At the r²SCAN+U level, CsFeF3 [C2/c] shows a total magnetic moment per atom of 0.27 μ_B/atom. Experiment gives CsFeF3 (6H, P63/mmc) a saturation moment per atom of 0.28 μB.

At the r²SCAN level, the Hf5Si4(110) surface [P4_12_12] (remark: on (110), with the saddle 0.22 eV below the gas) shows a r2SCAN H2(g) dissociative chemisorption barrier of 0 eV.

According to r²SCAN, Nb2BeGe [Amm2] has a formation enthalpy of -0.49 eV per atom.

According to r²SCAN, the (110) surface of TcNi2 [Immm] (no spin) has a WF of 5.10 eV.

According to r²SCAN+rVV10, WSb2O6 [Fmm2] has a formation enthalpy of -1.86 eV per atom.

According to r²SCAN, the (221) surface of YIn2Sn [P4/mmm] has a WF of 3.92 eV.

According to r²SCAN, the (110) surface of Ag3Sn2Ge3P6 [I-43m] (remark: perhaps lowered by a distortion) has an E_surf of 0.87 J m⁻².

At the r²SCAN's bands and phonons, by Fröhlich's formula level, α-arsenic monosulfide shows a dimensionless Fröhlich carrier–phonon coupling (greater of α_e and α_h, r²SCAN phonons) of 0.5.

At the r²SCAN+rVV10 level, Ca3Au2Bi2 [Immm] shows a cell volume per atom of 28.1 Å³ per atom.

At the an optimally tuned hybrid (PBE-based, with a spin-orbit correction) level, ordered BeTe0.5Se0.5 [I-42d] shows a theoretical direct–fundamental bandgap difference (optimally tuned hybrid functional) of 0.00 eV.

According to r²SCAN+rVV10, Sc3Bi2Te [P-62m] has a cell volume per atom of 26.7 Å³ per atom.

At the r²SCAN+rVV10 level, Sc3TiN4 [Cmmm] shows a formation enthalpy of -2.21 eV per atom.

At the HSE06+D3 level, AgZn2GaS4 [I-42m] shows a theoretical bandgap of 2.82 eV.

According to r²SCAN+rVV10, MgTi4Co5 [R-3m] has a formation enthalpy of -0.32 eV per atom.

At the DD-r²SCANH with spin-orbit coupling level, BaO3 [Aea2] shows a theoretical bandgap of 6.43 eV.

At the r²SCAN level, Y3TaN4 [Cmmm] shows a cell volume per atom of 13.2 Å³ per atom.

At the r²SCAN level, La3ScO6 [R-3] shows a theoretical density of 5.62 g/cm3 and an E_coh of 6.99 eV per atom.

According to r²SCAN, Nb4Re [R-3m] has a G-modulus of 69 GPa and a modulus of elasticity in tension of 186 GPa.

At the r²SCAN+rVV10 level, the SrMg2Cl6(10-11) surface [P-31m] shows an E_surf of 0.36 J m⁻².

At the HSE level, Ba2SmInSe5 [Cmc2_1] (remark: 4f levels left out) shows a theoretical bandgap of 1.97 eV.

At the r²SCAN level, Ba3ZrRu2O9 [P6_3/mmc] shows a formation enthalpy of -2.57 eV per atom.

According to the study of a defect (r²SCAN+rVV10, against HSE06's band edges), O(i) in BaBi2O4 [C2/m] has an E_f(defect) at E_F = (E_V + E_C)/2 for the most favorable chemical potentials of 1.32 eV and a formation energy of the interstitial with the Fermi level at midgap, referenced to the pure element of 0.18 eV.

At the r²SCAN level, the Pd5AgP(100) surface [P4/mmm] shows an E_surf of 1.43 J m⁻².

According to the study of a defect (r²SCAN, against HSE06's band edges), interstitial H in PtSi64 [R-3m] has an E_f(defect) at E_F = (E_V + E_C)/2 for the most favorable chemical potentials of 1.37 eV.

According to r²SCAN, without spin-orbit coupling, over all directions, Sr2HgS3 [Fdd2] has an electron band mass of 0.30 m_e.

At the PET-MAD corrected by r²SCAN, by classical dynamics level, silver metatitanate (Ag2TiO3) [C2/c] (element: Ag, temperature: 500, vacancies: 0) (remark: an upper limit) shows a log₁₀ Ag tracer diffusivity (or upper bound) in the defect-free crystal at 500 K from MD with a DFT-corrected potential of -8.19 cm²/s and a base-10 logarithm of the silver ion conductivity (or its upper limit) in the pristine crystal at 500 K from molecular dynamics using a DFT-corrected interatomic potential of -3.22 S/cm.

According to r²SCAN, the KAu4Sn2(001) surface [I-4c2] has an E_surf of 0.55 J m⁻².

According to HSE, RbK2ScV2O8 [P-3m1] has a theoretical bandgap of 4.71 eV.

At the r²SCAN level, ScAu4 [I4/m] shows a total magnetic moment per atom of 0.00 μ_B/atom.

At the r²SCAN level, TbFeSi [P4/nmm] (remark: 4f moments left out) shows a maximum local moment m_max of 2.36 Bohr magnetons, a μ_0M_s of 0.00 T, an absolute value of the spin polarization at E_F of 0.00 % and an E(lowest non-FM order) − E(FM) of -35 meV per magnetic atom. Experimentally, it has a saturation moment per atom of 1.37 μB (PbFCl type).

According to r²SCAN, the ScMgNi(010) surface [Cmcm] (spin polarization neglected) has a WF of 3.50 eV.

At the r²SCAN level, Ti6AuZn [Fm-3m] (remark: the magnetic order is undecided) shows a maximum local moment m_max of 0.85 Bohr magnetons, a μ_0M_s of 0.19 T, an absolute value of the spin polarization at E_F of 23 % and an E(lowest non-FM order) − E(FM) of -2 meV per magnetic atom.